Simulation summary

Calculations on Mn_Ga–In_Ga in wurtzite gallium mononitride (charge -1, spin 5/2, about Cs symmetry, nucleus: Ga with 4 N at 1.91 to 1.96 Å, 3.23 Å from the atom with the most spin, mean of 2 alike) with PBEsol on HSE06 geometries yield an e²qQ/h for ⁶⁹Ga of -11.2 MHz and a ∫(ρ↑ − ρ↓) dV over the atom's Voronoi cell of 0.011 electrons.